1. Sc2AsS in R-3m, (11-20)-oriented surface, 9.3-Å-thick slab: PBEsol γ_surf 1.30 J/m2
2. WPt4Cu3 in I4/mmm, (100)-oriented surface, 5.8-Å-thick slab: PBEsol γ_surf 2.42 J/m2
3. MnRh3Ga2 in P-3m1, (11-20)-oriented surface, 4.2-Å-thick slab: r2SCAN (remark: doubtful: it includes the strain energy of another functional's geometry) γ_surf 1.88 J/m2
4. CoCuInBi in Pmc2_1, (010)-oriented surface, 16.4-Å-thick slab: HISS (remark: doubtful: it includes the strain energy of another functional's geometry) γ_surf 0.39 J/m2
5. Ba2In2Bi2P in C2/m, (010) surface, 8.6 Å film: PBEsol γ_surf 0.54 J/m2
6. ordered PbS0.2Te0.8 in R-3m, (11-20)-oriented surface, 6.7-Å-thick slab: r2SCAN γ_surf 0.48 J/m2
7. PtS2 in Fd-3m, (001)-oriented surface, 7.5-Å-thick slab: MACE-MPA-0+D3(BJ) (machine-learned potential) γ_surf 1.10 J/m2
8. Zr5GaSn2 in I4/mcm, (101)-oriented surface, 12.2-Å-thick slab: r2SCAN+SOC (remark: doubtful: it includes the strain energy of another functional's geometry) γ_surf 1.66 J/m2
9. Y3RhPd2In2Sn in Amm2, (010)-oriented surface, 13.2-Å-thick slab: HSE12s (remark: doubtful: it includes the strain energy of another functional's geometry) γ_surf 1.37 J/m2
10. MgNiSn2 in Cmmm, (100)-oriented surface, 6.9-Å-thick slab: r2SCAN+rVV10 (remark: doubtful: it includes the strain energy of another functional's geometry) γ_surf 1.00 J/m2
11. Hf3PTe3 in P2_1/m, (010)-oriented surface, 7.6-Å-thick slab: PBEsol γ_surf 1.07 J/m2
12. Sc3VRu4 in P4/mmm, (110)-oriented surface, 4.4-Å-thick slab: r2SCAN γ_surf 2.10 J/m2
13. CoNiCuAl2 in P3m1, (11-20)-oriented surface, 7.8-Å-thick slab: PET-OMat-S (machine-learned potential) γ_surf 1.53 J/m2
14. K2IrCl2Br4 in C2/m, (001)-oriented surface, 17.5-Å-thick slab: r2SCAN γ_surf 0.10 J/m2
15. KIrF6 in R-3m, (11-20)-oriented surface, 3.8-Å-thick slab: r2SCAN γ_surf 0.11 J/m2
16. Sr2GeNAs in P2_1/m, (010)-oriented surface, 7.9-Å-thick slab: r2SCAN γ_surf 0.53 J/m2
17. InAl2NAs2 in Cm, (010)-oriented surface, 7.5-Å-thick slab: r2SCAN γ_surf 0.53 J/m2
18. CdZnSeTe in Cc, (010)-oriented surface, 17.2-Å-thick slab: Stillinger-Weber (force field) γ_surf 0.75 J/m2
19. Tl2MnSiSe4 in I-42m, (100)-oriented surface, 4.0-Å-thick slab: PBEsol+SOC (remark: not the ground state; doubtful: it includes the strain energy of another functional's geometry) γ_surf 0.24 J/m2
20. BaZn2Bi2 in P-3m1, (10-11)-oriented surface, 3.6-Å-thick slab: HSE06 (remark: doubtful: it includes the strain energy of another functional's geometry) γ_surf 0.31 J/m2
21. AlB3N4 in R3m, (11-20)-oriented surface, 5.4-Å-thick slab: PET-MAD-S 1.6 (machine-learned potential) γ_surf 0.35 J/m2
22. NiAs-type MgTe in P6_3/mmc, (11-20)-oriented surface, 10.5-Å-thick slab: r2SCAN γ_surf 0.47 J/m2
23. YWN2 in Pnma, (001)-oriented surface, 15.6-Å-thick slab: rev-vdW-DF2 (remark: doubtful: it includes the strain energy of another functional's geometry) γ_surf 2.63 J/m2
24. Ti3Ga in Pmmn, (100)-oriented surface, 6.9-Å-thick slab: r2SCAN γ_surf 2.06 J/m2
25. Ru2O5 in C2/m, (100)-oriented surface, 7.7-Å-thick slab: HSE06 (remark: doubtful: it includes the strain energy of another functional's geometry) γ_surf 0.73 J/m2
26. Ca3MgIn in Cmcm, (001) surface, 8.2 Å film: r2SCAN γ_surf 0.63 J/m2
27. SrMg2InGe in I4mm, (100)-oriented surface, 4.5-Å-thick slab: PBEsol γ_surf 0.83 J/m2
28. wurtsalt ZnZrN2, (11-20)-oriented surface, 8.2-Å-thick slab: HISS (remark: doubtful: it includes the strain energy of another functional's geometry) γ_surf 1.71 J/m2
29. TaFeSi in Pnma, (100)-oriented surface, 9.2-Å-thick slab: PET-OMat-S (machine-learned potential) γ_surf 3.00 J/m2
30. V10Mo in C2/m, (001)-oriented surface, 16.8-Å-thick slab: r2SCAN γ_surf 3.10 J/m2
31. Tl2CO3 in C2/m, (001)-oriented surface, 19.2-Å-thick slab: r2SCAN+rVV10 γ_surf 0.25 J/m2
32. LaTi2Ga4 in I4/mmm, (100) surface, 3.4 Å film: r2SCAN+SOC (remark: doubtful: it includes the strain energy of another functional's geometry) γ_surf 1.56 J/m2